Simulation summary

Task: estimate the r2SCAN+SOC result for a neutral missing Al atom (8-fold site) in HfTiCo2Cu2Al2 (P-4m2) (32-atom cell, from the pure elements).
Answer: E_form 3.5 eV

Task: estimate the DFT (PBEsol) result for a neutral missing C atom in LaCoC (P42/mmc) (24-atom cell, from the pure elements).
Answer: E_form 1.6 eV

Task: estimate the r2SCAN+rVV10 result for a neutral missing Hf atom (14-fold site) in Hf6VSb2 (P31m) (27-atom cell, from the pure elements).
Answer: E_form 1.0 eV

Q: What does BLYP give for a neutral Ba vacancy in BaSrTiSe4 (P21/m) (28-atom cell, from the pure elements) (remark: doubtful: it includes the strain energy of another functional's geometry)?
A: The E_form is 6.1 eV.

Task: estimate the DFT (PBEsol) result for a neutral O vacancy in a sheet of ZrP2O6F2 (33-atom cell, from the pure elements).
Answer: E_form 4.5 eV

Q: What does DFT (r2SCAN) give for a neutral Cs vacancy (next to 6 H) in Cs5H4Br (C2/m) (30-atom cell, from the pure elements)?
A: The E_form is 3.0 eV.

Q: What does DFT (r2SCAN) give for a neutral Li-on-Rh antisite in full-Heusler LiRhGa2 (64-atom cell, from the pure elements) (remark: doubtful)?
A: The E_form is 1.4 eV.

Task: estimate the SevenNet-l3i5 (machine-learned potential) result for a neutral Ni vacancy (site 2 of 5) in CrNi14Cu (P4/mmm) (32-atom cell, from the pure elements).
Answer: E_form 1.5 eV

Q: What does r2SCAN+rVV10 give for a neutral missing Se atom (site 1 of 3) in CaSn4Se5 (Immm) (30-atom cell, from the pure elements)?
A: The E_form is 3.1 eV.

Q: What does SevenNet-l3i5 (machine-learned potential) give for a neutral missing Cu atom in Hf2AgCu (P4mm) (32-atom cell, from the pure elements)?
A: The E_form is 1.0 eV.

Task: estimate the DFT (PBEsol) result for a neutral Cu interstitial in AgTlS (Pnma) (24-atom cell, from the pure elements).
Answer: E_form 0.9 eV

Task: estimate the PET-OMat-S (machine-learned potential) result for a neutral missing Rb atom (12-fold site) in Rb3CoH6 (Fm-3m) (40-atom cell, from the pure elements).
Answer: E_form 0.9 eV

Q: What does DFT (r2SCAN) give for a neutral Ag vacancy (next to 9 Ag and 3 Cu) in Ag2Cu2Al3 (R3m) (28-atom cell, from the pure elements)?
A: The E_form is 0.9 eV.

Task: estimate the DFT (PBEsol) result for a neutral Cd-on-P antisite in CsRbCd2P2 (P-3m1) (24-atom cell, from the pure elements) (remark: doubtful).
Answer: E_form 2.0 eV

Task: estimate the hybrid DFT (HSE06) result for a neutral missing Be atom in SrBeAsH (P4/nmm) (32-atom cell, from the pure elements) (remark: doubtful: it includes the strain energy of another functional's geometry).
Answer: E_form 2.1 eV

Task: estimate the PET-OMat-S (machine-learned potential) result for a neutral missing Cs atom in CsRbK2Cl4 (P2/m) (32-atom cell, from the pure elements).
Answer: E_form 3.2 eV

Task: estimate the DFT (PBEsol) result for a neutral missing Se atom (next to 4 Co) in Co5NiSe8 (I-4m2) (28-atom cell, from the pure elements).
Answer: E_form 3.4 eV

Q: What does MACE-MPA-0 (machine-learned potential) give for a neutral La-on-Mg antisite in MgLa2Ge2 (P4/mbm) (30-atom cell, from the pure elements)?
A: The E_form is 0.6 eV.

Q: What does r2SCAN+rVV10 give for a neutral missing K atom (12-fold site) in K3NiO2 (P42/mnm) (24-atom cell, from the pure elements) (remark: doubtful: it includes the strain energy of another functional's geometry)?
A: The E_form is 0.7 eV.

Q: What does hybrid DFT (HSE06) give for a neutral Sb-on-P antisite in Sc4C2SbP (P-6m2) (32-atom cell, from the pure elements) (remark: doubtful: it includes the strain energy of another functional's geometry)?
A: The E_form is 1.3 eV.

Q: What does PET-OMat-S (machine-learned potential) give for a neutral missing H atom (site 2 of 2) in Na5H4F (R-3m) (40-atom cell, from the pure elements)?
A: The E_form is 1.2 eV.

Task: estimate the DFT (PBEsol) result for a neutral missing O atom (site 4 of 9) in BaPb2Ti3O9 (Pm) (30-atom cell, from the pure elements).
Answer: E_form 5.5 eV

Q: What does DFT (r2SCAN) give for a neutral N interstitial in Ta2PdC (R-3m) (28-atom cell, from the pure elements)?
A: The E_form is -0.2 eV.

Q: What does DFT (PBEsol) give for a neutral Ge vacancy (site 3 of 7) in Ge7Si3C4 (Cm) (42-atom cell, from the pure elements)?
A: The E_form is 2.3 eV.